r2SCAN+rVV10 run on RbCuZrS3 (Cmcm) finished: volume = 22.2 Å³/atom